Compound  Space group  Functional  Result
tetragonal Mn<sub>4</sub>YP<sub>2</sub>  P4<sub>2</sub>/mnm, no. 136  r²SCAN  enthalpy of formation -0.75 eV per atom
tetragonal In<sub>8</sub>IrSc<sub>2</sub>  P4/mmm, no. 123  r²SCAN  elastic shear modulus 29 GPa; elastic modulus 77 GPa